Simulation summary

PBEsol ΔSCF on r2SCAN+rVV10 geometries gives a surface Cu atom (bonded to 9 Cu, and to N of the adsorbate; 0.2 Å above the adsorbate-free surface's top heavy atom) beside intact adsorbed SiH2(NEt2)2 on clean Cu(111) surface (θ = 0.67 nm⁻²) (remark: its lab check passed, but had no case like this) a Cu 2p3/2 core-level binding energy relative to EF (calibrated against one experimental peak) of 932.56 eV and a Cu 2p3/2 core-level shift with respect to the substrate line of -0.25 eV.